Computed values

crystal, space group, system, method, result
trigonal Ti₂CuAl₃, P3m1, "Al-site Pb (PbAl) (site 2 of 3), 8.33% Pb doping", r²SCAN-L, density of states within about 0.4 eV of the Fermi level 0.749 states/eV per atom
tetragonal La₂Pd₃AlSi₄, P-4m2, -, r²SCAN+SOC, density of states within about 0.4 eV of the Fermi level 0.326 states/eV per atom
tetragonal Hf₂In₄Ga, P4/mbm, -, r²SCAN, density of states within about 0.4 eV of the Fermi level 0.453 states/eV per atom
orthorhombic TaRhNi₂, Amm2, "neutral C at an interstitial site (Cᵢ), supercell size: 32 atoms", AM05, density of states within about 0.4 eV of the Fermi level 0.530 states/eV per atom
orthorhombic YPt₂Si, Pnma, -, LDA, density of states within about 0.4 eV of the Fermi level 0.376 states/eV per atom
TaSi2, P3212, "Ga substituting for Si, 1 in 18", GGA-PBEsol, density of states within about 0.4 eV of the Fermi level 0.298 states/eV per atom
Sc2CoGa, P4/mmm, -, GGA-PBEsol, density of states within about 0.4 eV of the Fermi level 0.550 states/eV per atom; spin polarisation near the Fermi level 7.94 %; largest spin moment on one atom 0.719 μB
1T-ZrTe₂, -, -, vdW-DF3-opt2, density of states within about 0.4 eV of the Fermi level 0.317 states/eV per atom
triclinic Ta₃Mo, P-1, "neutral missing Ta atom (VTa) (site 3 of 3), supercell size: 32 atoms", HSE, density of states within about 0.4 eV of the Fermi level 0.799 states/eV per atom
monoclinic La₆AuGa, C2/m, "Au-site Li (LiAu), 1-in-4 replacement", GGA-PBEsol, density of states within about 0.4 eV of the Fermi level 1.204 states/eV per atom
tetragonal V₅RuGa₂, P-4m2, "vanadium-site Nb (Nb_V) (site 1 of 2), 1-in-20 replacement", r²SCAN+rVV10, density of states within about 0.4 eV of the Fermi level 0.947 states/eV per atom
monoclinic Cu₈Al₃, C2/m, "Al-site Pb (PbAl) (next to 1 Al and 11 Cu), 11.1% Pb doping", GGA-PBEsol, density of states within about 0.4 eV of the Fermi level 0.266 states/eV per atom
monoclinic Pt₃In, C2/m, "In-site Ge (GeIn), 1-in-8 replacement", GGA-PBEsol, density of states within about 0.4 eV of the Fermi level 0.638 states/eV per atom
tetragonal La₂Mo₂O₇, I4₁/amd, "O-site S (SO) (next to 4 La), 1-in-28 replacement", optB88-vdW, density of states within about 0.4 eV of the Fermi level 0.329 states/eV per atom; spin polarisation near the Fermi level 86.50 %; net spin moment of the cell 15.93 μB; largest spin moment on one atom 1.671 μB
tetragonal BaMg₂AgIn, I4mm, "Ag-site Zn (ZnAg), 20% Zn doping", r²SCAN, density of states within about 0.4 eV of the Fermi level 0.660 states/eV per atom
tetragonal SrAgO₂, P4/mmm, "neutral missing O atom (VO), supercell size: 32 atoms", r²SCAN, density of states within about 0.4 eV of the Fermi level 0.151 states/eV per atom
orthorhombic Pd₆Au₅Al, Immm, "neutral missing Au atom (VAu) (site 2 of 3), supercell size: 24 atoms", r²SCAN, density of states within about 0.4 eV of the Fermi level 0.410 states/eV per atom
L12 TaCo3, Pm-3m, "V substituting for Ta, 1 in 8", r²SCAN+rVV10, density of states within about 0.4 eV of the Fermi level 0.810 states/eV per atom
Nb3Pd2Al3, P-62m, -, mBEEF, density of states within about 0.4 eV of the Fermi level 0.555 states/eV per atom
tetragonal TiAlIr₂Co₈, P-4m2, -, LDA, density of states within about 0.4 eV of the Fermi level 1.273 states/eV per atom; spin polarisation near the Fermi level -58.41 %; largest spin moment on one atom 1.561 μB
L12 TiAl₃, Pm-3m, "Ti-site W (WTi), 25% W doping", r²SCAN+SOC, density of states within about 0.4 eV of the Fermi level 0.584 states/eV per atom
hexagonal ScRh₆P₄, P-6, "Rh-site Ru (RuRh) (11-fold site), 1-in-18 replacement", r²SCAN, density of states within about 0.4 eV of the Fermi level 0.447 states/eV per atom
tetragonal LaRuGeSi₂, I4mm, -, HSE12s, density of states within about 0.4 eV of the Fermi level 0.296 states/eV per atom
hexagonal Fe₂Ni₇, P-62m, "neutral missing Ni atom (VNi) (11-fold site), supercell size: 27 atoms", r²SCAN, density of states within about 0.4 eV of the Fermi level 0.892 states/eV per atom; spin polarisation near the Fermi level -66.94 %; net spin moment of the cell 30.77 μB; largest spin moment on one atom 3.022 μB